Computed values

r²SCAN molecular dynamics gives the recoil ejection of Zn from the surface of fluorinated wurtzite ZnO(0001), with 5.6 bridging F per nm² (Zn kicked along the outward surface normal, bonded by 3 Zn-O and 2 Zn-F bonds, 1.10 Å beneath the topmost atom, 1.08 nm² supercell, T = 0 K) (remark: not checked against measurements; may be off, as the trajectory didn't conserve energy well; it passes close to another atom) a threshold recoil energy for ejection of Zn as ZnF2 of 5.68 eV.
HSE06 predicts that Nb_{Ga} in wurtzite GaN (space group P63mc, No. 186) (charge 0, spin 1, about C3v symmetry, nucleus: N with 4 Ga at 1.94 to 1.96 Å, 5.07 Å from the atom with the most spin, mean of 3 alike) has an a_iso(¹⁴N) of 1.06 MHz, a ¹⁴N anisotropic hyperfine constant b (A∥ = a + 2b) of 0.10 MHz, an e²Qq/h (¹⁴N) of -0.04 MHz, a Voronoi spin population of the atom of 0.003 electrons, a s-projected spin magnetization within the atom's PAW sphere of 0.001 electrons and a p-projected spin magnetization within the atom's PAW sphere of 0.002 electrons.
r²SCAN+rVV10 on rev-vdW-DF2 geometries predicts that an ordered monolayer of the phosphonic acid C10H6F17O3P (R-PO(OH)2 → RPO3* + H2, R = 1H,1H,2H,2H-perfluorodecyl) on bare Co(0001) (3.17 molecules per nm², 1 per cell) (remark: this kind of calculation missed its lab check; such changes were mostly too negative) has a work function change upon coating of -0.13 eV.
HSE06 gives the Zn_{Ga}–Si_{As} complex in zinc-blende AsGa (space group F-43m, No. 216) (charge -1, spin 1/2, about C3v symmetry, nucleus: As with 4 Ga at 2.45 to 2.46 Å, 8.05 Å from the atom with the most spin, mean of 3 alike) (remark: the isotropic part lacks core polarization; in a test radical the isotropic part was over 25% off the all-electron value) an isotropic part of the ⁷⁵As hyperfine interaction of 9.02 MHz and an axial component T of the As-75 hyperfine tensor (A∥ = a_iso + 2T) of 4.75 MHz.
DD-PBE0 on HSE06 geometries gives the Zr_{Al}–Mg_{Al} complex in α-Al2O3 (charge +1, spin 1/2, about C1 symmetry, nucleus: Al with 6 O at 1.81 to 2.01 Å, 1.84 Å from the atom with the most spin) (remark: the isotropic part lacks core polarization) an isotropic hyperfine parameter a for ²⁷Al of -30.4 MHz and a ²⁷Al dipolar hyperfine coupling b (A∥ = a_iso + 2b) of 1.03 MHz.
r²SCAN+rVV10 gives (Be, Si)-codoped GaN in the rocksalt structure (8.33% and 8.33% of cation sites, respectively) (σ = 0, single SQS configuration, Ga40Be4Si4N48) (remark: this method missed its lab check) a ΔE vs. wurtzite (B4) of 878.6 meV per formula unit.
DD-RSH-CAM gives Er on C's site in Si2CN4 (space group Aea2) (remark: this charge state isn't settled) a distance between Er and its nearest neighbor N in the -1 charge state of 1.99 Å, a magnitude of the Er displacement from its lattice site for defect charge -1 of 1.77 Å, a distance between Er and its nearest neighbor N in the -2 charge state of 2.02 Å, a magnitude of the Er displacement from its lattice site for defect charge -2 of 1.75 Å, a distance between Er and its nearest neighbor N in the -3 charge state of 2.07 Å and a magnitude of the Er displacement from its lattice site for defect charge -3 of 1.75 Å.
harmonic transition-state theory on rev-vdW-DF2 predicts that scission of surface-bound CH3OH into surface-bound CH3 and OH on Ir(111) predosed with O to 9.7 atoms/nm² (surface cell area 1.03 nm²) (remark: this method missed its lab check on clean surfaces' barriers; the layer rearranges into a higher form than its reference, and a lower one may exist; the barrier may be too high, as the path starts above the reactants' lowest state; the search may have missed a lower arrangement of the layer) has a log10(kf/s⁻¹) at 200 °C of -10.3, a log10(kf/s⁻¹) at 300 °C of -6.1, a log10(kf/s⁻¹) at 400 °C of -3.2 and a lg(k_rev/s⁻¹) at 300 °C, site-normalised, unit coverages of -1.2.